DFT results

## Pt(111) with 0.9 F/nm² on the terrace, etch step *Pt + *F → PtF(g) (the Pt is an adatom, and takes F from the terrace), in-plane supercell area: 1.07 nm2
r2SCAN+rVV10 results
remark: its electronic state is in doubt; the saddle may be that of another motion
Pt-F distance at the transition state (a bond that the reaction forms): 3.43 Å
lower bound on the transition state's imaginary frequency: 73 cm-1